HSE06 ΔSCF on r2SCAN+rVV10 geometries gives an O atom (in C6H20HfLaN3O2; bonded to 2 H and La; donating an H bond to O) of the adsorbed product of the step La-O-H* + Hf(NMe2)4 → La-O-Hf(NMe2)3* + HNMe2 (earlier: LaCp3 binds at O-H and loses Cp as CpH, then H2O replaces the grafted group's Cp with OH, releasing CpH (twice)) on OH-terminated α-cristobalite SiO2(101) bearing 4.9 single Si–OH groups per square nanometer (coverage = 0.61/nm2) (remark: its lab check passed, but had no case like this; the product may have lower forms; less sure, as electrons probably drifted into a level that the hole pulls down) an O 1s binding energy (referenced to the vacuum level of the adsorbate-free surface, calibrated to one measured line) of 539.57 eV and a binding energy offset of the oxygen 1s photoemission peak from the substrate's own peak of 1.62 eV. r2SCAN meta-GGA predicts that a Ga atom (bonded to 4 O; 2.54 Å from the defect) at interstitial H (charge -1; as a hydroxyl; nearest metals Ga at 2.5 Å, Zn at 2.6 Å, Zn at 2.7 Å, In at 2.7 Å and Zn at 2.8 Å) in amorphous phase of InGaZnO4 (270 K/ps quench) (remark: such values missed their lab check; a learned potential made the glass; it may ionize in a larger cell; metals trap two of the electrons, and in HSE06 such forms are almost never as stable as charge +1; includes a lasting rearrangement of the glass) has a nuclear quadrupole coupling constant C_Q of ⁷¹Ga of 22.0 MHz and an EFG asymmetry parameter η of 0.76. RPBE + Boltzmann transport with electron-phonon scattering gives Zr2Zn in I4/mmm (remark: the same calculation in r2SCAN missed its lab check on Hall coefficients for a constant mean free path; the lattice has imaginary phonons at 295 K in one or more functionals) a weak-field ordinary Hall coefficient at 295 K with the magnetic field along the a axis of -1.56 ×10⁻¹⁰ m³/C, a RH (ordinary, B → 0, B ∥ c, T = 295 K, negative if electron-like) of -2.08 ×10⁻¹⁰ m³/C, an orientationally averaged weak-field ordinary Hall coefficient at 295 K of -1.73 ×10⁻¹⁰ m³/C and a phonon-limited Hall mobility at 295 K from direction-averaged transport coefficients of 3.1 cm²/Vs. ωB97X-D3(BJ) predicts that the gas-phase oxidative addition Rh(MeCp) + H2O → RhH(MeCp)(OH) has a Hirshfeld charge of the rhodium atom in the product of 0.33 e. r2SCAN meta-GGA predicts that F on O's site in amorphous In-Ga-Zn oxide (In:Ga:Zn = 1:2:1) (at an O site originally bonded to Ga at 1.85 Å, Zn at 1.94 Å, In at 2.27 Å) (remark: a learned potential made the glass; not checked against measurements; one site in one model; in a larger cell the conduction band may take its electrons) has a (−/+) transition level below the conduction band of -0.84 eV. ωB97M-V/SMD//B3LYP-D4 gives the Si(GeH3)(OH)2-GeH3 + HOCl reaction in water (Si–Ge bond oxidation, cluster model of SiGe) (microsolvated by 3 additional H2O, c(etchant) = 1 mol/L, oxidation in multiple steps) (remark: this method missed its lab check; ωB97M-V's barriers for Ge and SiGe are far above those from measured etch rates) a contribution of the gas-phase electronic energy to Δ‡G at T = 25 °C of 41.3 kJ mol⁻¹, a continuum solvation component of the Gibbs free energy barrier at 25 °C of -19.2 kJ mol⁻¹, a contribution of the zero-point energy change to the free energy of activation at 25 °C of 7.0 kJ mol⁻¹, a ΔH‡_thermal (25 °C, excl. ZPE) of -2.4 kJ mol⁻¹ and an entropic contribution (−TΔS‡) to the Gibbs free energy of activation at 25 °C of 59.4 kJ mol⁻¹. DD-PBE0 on HSE06 geometries gives a Vac(Si)-Ti(Si) pair in 4H-carborundum (4H polytype, charge -2, spin 1, on the hexagonal site of Si and the quasi-cubic site of Si, about Cs symmetry, nucleus: Si with 4 C at 1.83 to 1.91 Å, 1.83 Å from the atom with the most spin, mean of 2 alike, the 2nd highest in isotropic coupling's size of 3 such) a local spin population from Voronoi analysis of 0.009 electrons. transition-state theory on r2SCAN+rVV10 gives the reaction Hf(NMe2)4 → C8H23HfN4* + H* (by C-H scission; Hf(NMe2)4 = tetrakis(dimethylamido)hafnium) at a full inhibitor layer of methanesulfonic acid (bound by MeSO3H → CH3SO3* + ½ H2; 5.4 per nm²) on bare copper(111) (lateral cell area 1.48 nm², under 10 Pa of gas) (remark: not checked against measurements; an inhibitor lifts off the surface, over an unknown barrier; an unconfirmed saddle; includes a rearrangement of the surface; the inhibitors move aside, over an unknown barrier; the reference layer relaxed to a lower form; with estimated vibrations) a log10 of the net rate per site in s⁻¹ at 150 °C, ignoring competing reactions of -11.7, a log10 of the net rate per site in s⁻¹ at 250 °C, ignoring competing reactions of -10.5 and a log10 of the net rate per site in s⁻¹ at 350 °C, ignoring competing reactions of -9.6. r2SCAN meta-GGA gives a Vac(Ga)-Vac(As) pair in CuAu-I ordered In0.5Ga0.5As in P-4m2 (alternating In and Ga (001) planes (real alloy largely random), charge state -2) (remark: such values missed their lab check, which had only other elements; one k-point can split like atoms by about 0.3 eV) an initial-state In 3d core-level binding-energy shift relative to the perfect crystal, averaged over 2 atoms 2.8 Å from the defect center of 0.00 eV, a Ga 2p binding energy shift relative to defect-free bulk in the initial-state approximation (single atom 3.7 Å from the defect centre) of 0.20 eV, an initial-state Ga 2p core-level binding-energy shift relative to the perfect crystal, averaged over 2 atoms 4.2 Å from the defect center of -0.63 eV, an initial-state In 3d core-level binding-energy shift relative to the perfect crystal, averaged over 2 atoms 4.2 Å from the defect center of -0.48 eV, an initial-state In 3d core-level binding-energy shift relative to the perfect crystal, averaged over 2 atoms 4.3 Å from the defect center of -0.63 eV and an initial-state In 3d core-level binding-energy shift relative to the perfect crystal, averaged over 2 atoms 5.1 Å from the defect center of -0.53 eV. LAK on r2SCAN geometries gives an O atom (bonded to 1 Ga and 3 Zn at 1.84 to 2.14 Å) in amorphous ternary oxide containing gallium and zinc in a mole ratio of 1 to 2 (defect-free, melt-quenched sample 1) (remark: such values missed their lab check; a learned potential made the glass) an oxygen-17 quadrupolar coupling C_Q of 2.91 MHz. r2SCAN + transition-state theory predicts that V_O in a-In-Zn-O (In:Zn = 5:1) (S2 (174-atom structural model)) (remark: a learned potential made the glass; not checked against measurements) has a log₁₀(D / cm² s⁻¹) in charge state +2 at 100 °C of -17.2, a log₁₀(D / cm² s⁻¹) in charge state +2 at 200 °C of -14.1, a log₁₀(D / cm² s⁻¹) in charge state +2 at 300 °C of -12.2 and a log₁₀(D / cm² s⁻¹) in charge state +2 at 400 °C of -10.9. PBEsol on HSE06 geometries predicts that interstitial H (charge +1; 0.9 Å into the Si from the Si/SiO2 interface at the channel's upper face; nearest its centre are H at 0.0 Å, Si at 1.6 Å and Si at 1.6 Å) in a stack of HfO2 on Si(001) with an interfacial SiO2 layer (remark: atoms' shifts narrowly missed their lab check; one small model of the interface) has an initial-state ΔBE(Si 2p) due to the defect (single atom, higher ΔBE of 2 site types 3.2 Å from defect center) of 0.54 eV, a defect-induced initial-state Si 2p binding-energy shift averaged over 2 atoms 3.4 Å from the defect center of 0.39 eV, a defect-induced initial-state ΔEB(O 1s) for one atom at a distance of 3.5 Å from the defect center of 0.34 eV, a defect-induced initial-state ΔEB(O 1s) for one atom at a distance of 3.7 Å from the defect center of 0.26 eV, a defect-induced initial-state ΔEB(O 1s) for one atom at a distance of 3.8 Å from the defect center of 0.33 eV and a defect-induced initial-state ΔEB(Si 2p) for one atom at a distance of 3.9 Å from the defect center of 0.30 eV. PBE0-D4//rev-vdW-DF2 gives solid Mn(CO)5H (molecular crystal, space group C2/c, 4 formula units per primitive cell) (remark: the same calculation in rev-vdW-DF2 missed its lab check on differences between like compounds; melting and decomposition are ignored; this method overstates metal-organics' vapor pressures, on average over tenfold) a log10 of the vapor pressure in Pa at -100 °C of -2.5, a log10 of the vapor pressure in Pa at -50 °C of 1.4, a log10 of the vapor pressure in Pa at 0 °C of 3.9, a log10 of the vapor pressure in Pa at 25 °C of 4.8 and a temperature for a sublimation pressure of 1 Torr of 235 K. B2GP-PLYP-D3(BJ)//ωB97X-D3(BJ) gives gaseous Ir(EtCp)(C2H4)2 (name: (ethylcyclopentadienyl)bis(ethylene)iridium) (remark: not checked against measurements; the ion is at best metastable) an AEA of -0.57 eV and a negative-ion vertical detachment energy of 0.32 eV. r2SCAN + T-matrix and Boltzmann transport gives Cr on Al's site in wurtzite AlN in P63mc (charge +1, 2 unpaired electrons, no free-carrier scattering, 1e20 defects/cm³, averaged over directions) (remark: this method missed its lab check on dopants that give free carriers; the defect's scattering is probably a little low; leaves out scattering by the defect's spin or reorientation) a reduction in lattice thermal conductivity at 300 K of 39 % and a thermal resistivity increment ΔW (300 K) of 1.9 m K/kW. transition-state theory on r2SCAN+rVV10 predicts that one CO2 molecule in amorphous porous organosilicate (SiCOH) with a 2:3 molar ratio of methyl groups to silicon (Si27C18O45H54 structural model) (one amorphous cell, at the diffusion path's bottleneck, nearest atom 2.68 Å from its center in the gas-free matrix, minimum penetrant–matrix distance C–H 2.72 Å) (remark: not checked against measurements; the glass is a bond-switching model; a lower path may be missing; uncertain by an order of magnitude or more; a real film may be far more permeable) has a log₁₀ gas permeability in mol·m/(m²·s·Pa), that cell, dilute limit, 200 °C of -11.9 and a log₁₀ gas permeability in mol·m/(m²·s·Pa), that cell, dilute limit, 400 °C of -12.4. r2SCAN+rVV10 predicts that the reaction N-H* + Ir(acac)3 → N-Ir(acac)2* + Hacac (first ligand exchange) on β-Si3N4(0001) substrate with reactive-site densities of 6.0 NH2/nm² and 6.0 NH/nm² (surface supercell of 1.50 nm²) has a bond distance of the new Ir-N bond in the product state of 1.88 angstrom. HSE06 hybrid DFT predicts that interstitial Mo in alpha-Al2O3 in R-3c (remark: a lower state may be missing; less sure for a partly filled d or f shell; the host's gap may be too narrow; this method missed its lab check) has a (+/2+) double donor level above the valence band of 5.08 eV, a (+/2+) double donor level below the conduction band of 3.03 eV, a (0/+) donor level above the valence band of 5.97 eV, a donor ionization energy (0/+) of 2.14 eV, a (2−/0) transition level above the valence band of 7.28 eV and a (2−/0) transition level below the conduction band of 0.83 eV. ωB97M-V//PBE0-D3(BJ) gives the gas-phase reaction GeMe4 + H2S → GeMe3(SH) + CH4 (remark: not checked against measurements) a ΔrH(298 K) of -68.4 kJ mol⁻¹, a reaction Gibbs free energy at 298 K and 1 bar of -71 kJ mol⁻¹, a reaction Gibbs free energy at 500 K and 1 bar of -73 kJ mol⁻¹ and a reaction Gibbs free energy at 700 K and 1 bar of -74 kJ mol⁻¹. rev-vdW-DF2 gives Me-amd adsorbed on Al-terminated θ-CuAl2(001) precovered with 8.2 N per nm² (1.46 nm² cell, Me-amd: N,N'-dimethylacetamidinate) (remark: this method missed its lab check on clean surfaces; the surface itself rearranges; the search may have missed a lower arrangement of the layer; may include a further rebuilding of the surface) an energy of formation from CH4(g), NH3(g) and H2(g) of 2.48 eV and a shift in adsorption energy vs. the clean surface (positive if weaker) of 0.10 eV. r2SCAN meta-GGA gives (111) cleavage of calcium difluoride in Fm-3m (cubic fluorite phase, cleavage between two adjacent F planes spaced 1.57 Å apart) (remark: not checked against measurements) a relaxed work of separation W_sep in the 1×1 surface cell (both surfaces combined) of 0.993 J m⁻², a rigid decohesion energy (sum over both surfaces, no relaxation) of 0.996 J m⁻², an ideal cleavage strength (rigid separation) of 8.92 GPa, a critical opening δc at peak cohesive stress of 0.36 angstrom and an unrelaxed cleavage energy per broken bond of 0.16 eV. DFT-LDA predicts that a 4-layer MoS2 slab with the stacking sequence AbA BcB CbC AcA (stacking order: bottom → top, anions: uppercase) (remark: not checked against measurements; the LDA lacks long-range dispersion) has an areal binding energy per interlayer interface of 12.73 meV/Å^2. rev-vdW-DF2//r2SCAN+rVV10 predicts that the reaction Mo(MeCp)(CO)2(NO) → O* + C8H7MoNO2* (Mo(MeCp)(CO)2(NO) = dicarbonyl(methylcyclopentadienyl)(nitrosyl)molybdenum) at a full inhibitor layer of (dimethylamino)trimethylsilane (bound by SiMe3(NMe2) → SiC5H14N* + ½ H2; 2.0 per nm²), less one molecule per cell, on bare molybdenum(110) (supercell area of 1.54 nm²) (remark: not checked against measurements; an unconfirmed saddle) has a TS energy relative to separated reactants of -6.18 eV, an activation barrier relative to the adsorbed state of 0.04 eV and a ΔETS = ETS(with inhibitor) − ETS(without inhibitor), best site on each surface of -0.04 eV. rev-vdW-DF2 predicts that CH3CH2C adsorbed on Si-terminated NiSi2(111) (remark: this method missed its lab check) has a formation energy ΔEf with respect to gaseous CH4 and H2 of 3.07 eV. rev-vdW-DF2//r2SCAN+rVV10 gives the reaction HfCp(NMe2)3 → C11H22HfN3* + H* (by C-H scission; HfCp(NMe2)3 = (cyclopentadienyl)tris(dimethylamido)hafnium) at a full inhibitor layer of methanesulfonic acid (bound by MeSO3H → CH3SO3* + ½ H2; 5.7 per nm²) on bare Ru(0001) (1.57 nm² cell) (remark: not checked against measurements; a product has no bond to the surface, and might desorb; includes a rearrangement of the surface; the inhibitors move aside, over an unknown barrier) an adsorbed-product state energy with respect to the isolated reactants of -0.74 eV. rev-vdW-DF2 gives Hf(N(CH3)2)2(NH2) adsorbed on Hf/N-terminated HfN(100) (remark: the program warned about an electronic state) a minimum adsorbate–surface Hf–N distance of 2.07 angstrom, a shortest bond between an Hf atom of the adsorbate and an Hf atom of the surface of 3.11 angstrom, a minimum adsorbate–surface N–Hf distance of 2.31 angstrom, a longest Hf-N bond length in the adsorbate of 2.25 angstrom and a d_C–N of the adsorbed species of 1.47 angstrom. r2SCAN-D4/SMD//B3LYP-D4 predicts that SiH2F-H oxidation at the Si-H bond (oxidant: HO2⁻, solvent: water) (microsolvated by 3 additional H2O, c(etchant) = 1 mol/L, oxidation in multiple steps) (remark: this method missed its lab check; in ωB97M-V/SMD it lies below a neighboring minimum, so is no barrier from that side) has a Gibbs energy of activation Δ‡G for TS1 measured from the isolated reactants (formation of the Si-O bond, 25 °C) of 19.4 kJ mol⁻¹. r2SCAN+rVV10//rev-vdW-DF2 predicts that SiH3SiHSiH3* dissociation to SiH3SiH* and SiH3* on the silicon-terminated (021) surface of C49-phase TiSi2 (a < c < b setting) (remark: not checked against measurements) has a ΔEr (each adsorbed species calculated separately) of -0.79 eV. r2SCAN+rVV10 gives ethanol adsorbed on native oxide of Co metal (wurtzite CoO(0001) model, 5.7 bridging OH groups per nm²) (supercell area of 1.40 nm²) (remark: includes a rearrangement of the surface) a difference in cell dipole moment, after minus before adsorption (positive if its positive end points outward) of 0.13 e Å and a ZPE correction to E_ads of 0.01 eV. scalar-relativistic ωB97M-V predicts that an isolated pair of neutral Br and Sr atoms (lowest electronic state found, relative to the separate atoms) (remark: not checked against measurements) has a V(r = 0.7 Å) of 663.4 eV, a V(r = 0.8 Å) of 412.6 eV, a V(r = 0.9 Å) of 270.7 eV, a V(r = 1 Å) of 182.5 eV, a V(r = 1.1 Å) of 124.2 eV and a V(r = 1.2 Å) of 85.63 eV. HSE06 hybrid DFT gives interstitial O in wurtzite ZnO in P63mc (in its lowest form at each charge) (remark: not checked against measurements) a hydrostatic strain-induced shift in formation energy for charge state q = 0 at ΔV/V = -1.5% of 154 meV, a hydrostatic strain-induced shift in formation energy for charge state q = 0 at ΔV/V = +1.5% of -149 meV, a change in defect formation energy at -2% biaxial strain in the (001) plane for charge state 0 of 245 meV, a change in defect formation energy at +2% biaxial strain in the (001) plane for charge state 0 of -253 meV, a ΔE_form (-1% strain, uniaxial stress ∥ [100], q = 0, most stable orientation) of 13 meV and a ΔE_form (+1% strain, uniaxial stress ∥ [100], q = 0, most stable orientation) of -47 meV. RPBE//r2SCAN+rVV10 gives the reaction SiH2* → SiH* + H* (decomposition of an adsorbed fragment; the group's H moves to a surface Ge atom that is two bonds from its site) bridging the two atoms of one dimer (Ge and Ge) on Ge(001)-(2×1), bare except at the reaction site (surface supercell of 2.56 nm²) (remark: not checked against measurements) a reaction energy ΔE of 0.33 eV.